DFT results

triclinic MnSb4 [P-1, no. 2] by r²SCAN → net moment 0.56 μB/atom
NiFe2O3, slab cut parallel to the (001) plane, thickness ~13 Å, Cr replacing the outermost Fe atoms by GGA-PBEsol → net moment 1.54 μB/atom
tetragonal MnCs2H5F [I4mm, no. 107] by revPBE → net moment 0.33 μB/atom
rhombohedral silver chromium diselenide (AgCrSe2) [R3m, no. 160], (11-20) surface, thickness t = 3.8 Å by GGA-PBEsol → net moment 0.75 μB/atom
monoclinic VHf2Se6 [C2/m, no. 12], two-dimensional structure, thickness 1 layer by PBE+D3(BJ) → net moment 0.14 μB/atom
GaFe3, slab cut parallel to the (110) plane, ~8 Å thick by GGA-PBE → net moment 1.68 μB/atom
orthorhombic VHfO4(010) [Cmmm, no. 65], thickness t = 13.3 Å by GGA-PBE (remark: doubtful) → net moment 0.11 μB/atom
CoPd [R-3m] by GGA-PBEsol → net moment 1.11 μB/atom; vs observed: CoPd (phase not stated): saturation moment per atom 1.16 μB